Calculated properties

We ran LAK on r²SCAN geometries on an O atom (bonded to 2 In, 1 Ga and 1 Zn; 3.28 Å from the defect) at an O vacancy (charge +2; the missing O was bonded to 2 In, 1 Ga and 1 Zn; nearest metals In at 2.4 Å, In at 2.5 Å, Zn at 2.5 Å, Ga at 2.9 Å and Ga at 3.4 Å) in amorphous phase of InGaZnO4 (3 K/ps quench) (remark: such values missed their lab check; a learned potential made the glass) and found that its quadrupole coupling C_Q of ¹⁷O is 4.06 MHz.